Calculations on tetragonal AuCu2Sn (I-4m2) with PET-OMat-S (machine-learned potential) yield a polycrystalline shear modulus in the Voigt-Reuss-Hill approximation of 10.29 GPa, a Young's modulus (Voigt–Reuss–Hill average) of 29.89 GPa, a stiffness matrix element C11 of 112.5 GPa, a stiffness matrix element C12 of 110.6 GPa, a stiffness matrix element C13 of 85.77 GPa and a stiffness matrix element C33 of 140.5 GPa.
Calculations on trigonal ZnGa2GeO6 (P-3m1) with rVV10 yield a polycrystalline shear modulus in the Voigt-Reuss-Hill approximation of 41.80 GPa, a Young's modulus (Voigt–Reuss–Hill average) of 107.4 GPa, a stiffness matrix element C11 of 230.4 GPa, a stiffness matrix element C12 of 104.1 GPa, a stiffness matrix element C13 of 41.00 GPa and a stiffness matrix element C33 of 71.56 GPa.
With PET-OMat-S (machine-learned potential), we obtain for Mn3Pd2 (P4/mmm) (remark: not the ground state) a polycrystalline shear modulus in the Voigt-Reuss-Hill approximation of 48.99 GPa, a Young's modulus (Voigt–Reuss–Hill average) of 130.0 GPa, a stiffness matrix element C11 of 173.7 GPa, a stiffness matrix element C12 of 79.83 GPa, a stiffness matrix element C13 of 114.3 GPa and a stiffness matrix element C33 of 165.4 GPa.
With r2SCAN, we obtain for rock-salt barium telluride a polycrystalline shear modulus in the Voigt-Reuss-Hill approximation of 17.98 GPa, a Young's modulus (Voigt–Reuss–Hill average) of 45.14 GPa, a stiffness matrix element C11 of 73.03 GPa, a stiffness matrix element C12 of 9.61 GPa, a stiffness matrix element C44 of 12.06 GPa and an ω_max(Γ) of the simulation cell of 100.7 cm^-1.
With PET-OMAD-S (machine-learned potential), we obtain for orthorhombic BAl4As4Sb (Imm2) a polycrystalline shear modulus in the Voigt-Reuss-Hill approximation of 36.44 GPa, a Young's modulus (Voigt–Reuss–Hill average) of 93.23 GPa, a ν_H of 0.279, a Vickers hardness predicted by an empirical model of 5.502 GPa, a longitudinal sound velocity v_l (polycrystalline) of 5.401 km/s and a speed of sound (shear waves, polycrystal) of 2.989 km/s.
Calculations on α-rhombohedral boron (at 2.5 gigapascals) with PBEsol yield a polycrystalline shear modulus in the Voigt-Reuss-Hill approximation of 208.6 GPa, a Young's modulus (Voigt–Reuss–Hill average) of 479.5 GPa, a stiffness matrix element C11 of 490.2 GPa, a stiffness matrix element C12 of 119.3 GPa and a stiffness matrix element C13 of 52.03 GPa. In experiments on B (amorphous) at ambient pressure, the Young's modulus is 441 GPa (rods, about 99 wt% boron). In experiments on B (phase not stated) at ambient pressure, the shear modulus is 203 GPa.
With MACE-MPA-0 (machine-learned potential), we obtain for monoclinic Ga2Al3Se8 (C2/m) a polycrystalline shear modulus in the Voigt-Reuss-Hill approximation of 19.45 GPa, a Young's modulus (Voigt–Reuss–Hill average) of 51.73 GPa, a ν_H of 0.330, a longitudinal sound velocity v_l (polycrystalline) of 4.004 km/s, a speed of sound (shear waves, polycrystal) of 2.018 km/s and an elastic Debye temperature θ_D of 237.6 K.
Calculations on Ca2ZrTiO6 (C2/m) with rigid-ion Morse (force field) yield a polycrystalline shear modulus in the Voigt-Reuss-Hill approximation of 91.15 GPa, a Young's modulus (Voigt–Reuss–Hill average) of 234.7 GPa, a ν_H of 0.288, a longitudinal sound velocity v_l (polycrystalline) of 8.451 km/s, a speed of sound (shear waves, polycrystal) of 4.615 km/s and an elastic Debye temperature θ_D of 665.0 K.
Calculations on orthorhombic ordered CaPd2Si0.5Ge0.5P (Amm2) with SevenNet-0 (machine-learned potential) yield a polycrystalline shear modulus in the Voigt-Reuss-Hill approximation of 21.96 GPa, a Young's modulus (Voigt–Reuss–Hill average) of 61.19 GPa, a ν_H of 0.393, a longitudinal sound velocity v_l (polycrystalline) of 4.466 km/s, a speed of sound (shear waves, polycrystal) of 1.873 km/s and an elastic Debye temperature θ_D of 241.8 K.
With MACE-MPA-0 (machine-learned potential), we obtain for tetragonal BSi2As (I-42d) a polycrystalline shear modulus in the Voigt-Reuss-Hill approximation of 43.45 GPa, a Young's modulus (Voigt–Reuss–Hill average) of 110.1 GPa, a stiffness matrix element C11 of 114.0 GPa, a stiffness matrix element C12 of 55.31 GPa, a stiffness matrix element C13 of 60.96 GPa and a stiffness matrix element C33 of 127.9 GPa.
With PET-MAD-S 1.6 (machine-learned potential), we obtain for monoclinic ordered Sn0.5Ge0.3Si0.2 (Cm) a polycrystalline shear modulus in the Voigt-Reuss-Hill approximation of 27.75 GPa, a Young's modulus (Voigt–Reuss–Hill average) of 70.84 GPa, a ν_H of 0.277, a Vickers hardness predicted by an empirical model of 4.190 GPa, a longitudinal sound velocity v_l (polycrystalline) of 4.197 km/s and a speed of sound (shear waves, polycrystal) of 2.333 km/s.
Calculations on RbAgSe (P63/mmc) with PBEsol yield a polycrystalline shear modulus in the Voigt-Reuss-Hill approximation of 17.46 GPa, a Young's modulus (Voigt–Reuss–Hill average) of 44.32 GPa, a stiffness matrix element C11 of 80.99 GPa, a stiffness matrix element C12 of 39.60 GPa, a stiffness matrix element C13 of 13.19 GPa and a stiffness matrix element C33 of 34.06 GPa.
Calculations on orthorhombic sodium alanate (Cmcm) with PBEsol yield a polycrystalline shear modulus in the Voigt-Reuss-Hill approximation of 7.13 GPa, a Young's modulus (Voigt–Reuss–Hill average) of 18.45 GPa, a ν_H of 0.293, a longitudinal sound velocity v_l (polycrystalline) of 4.567 km/s and a speed of sound (shear waves, polycrystal) of 2.470 km/s.
Calculations on orthorhombic ordered EuMgSi0.5Ge0.5 (Pmc21) with MACE-MPA-0 (machine-learned potential) yield a polycrystalline shear modulus in the Voigt-Reuss-Hill approximation of 32.22 GPa, a Young's modulus (Voigt–Reuss–Hill average) of 78.09 GPa, a ν_H of 0.212, a longitudinal sound velocity v_l (polycrystalline) of 4.143 km/s, a speed of sound (shear waves, polycrystal) of 2.505 km/s and an elastic Debye temperature θ_D of 284.1 K.
With PET-OMat-S (machine-learned potential), we obtain for hexagonal RuZn2Al6 (P-62m) a polycrystalline shear modulus in the Voigt-Reuss-Hill approximation of 33.05 GPa, a Young's modulus (Voigt–Reuss–Hill average) of 88.74 GPa, a stiffness matrix element C11 of 173.5 GPa, a stiffness matrix element C12 of 66.56 GPa, a stiffness matrix element C13 of 58.98 GPa and a stiffness matrix element C33 of 135.4 GPa.
Calculations on tetragonal BaTaNO2 (P4mm) with SevenNet-l3i5 (machine-learned potential) yield a polycrystalline shear modulus in the Voigt-Reuss-Hill approximation of 79.80 GPa, a Young's modulus (Voigt–Reuss–Hill average) of 197.3 GPa, a stiffness matrix element C11 of 312.2 GPa, a stiffness matrix element C12 of 106.7 GPa, a stiffness matrix element C13 of 85.57 GPa and a stiffness matrix element C33 of 109.7 GPa.